* GaTi2C (space group R3m, #160): DFT-r2SCAN density ρ 5.402 g cm⁻³, mean nearest-neighbour distance 2.284 Å, a-axis length 3.059 Å, unit cell dimension c 20.20 Å, average distance from Ti to its 3 nearest neighbors 2.105 Å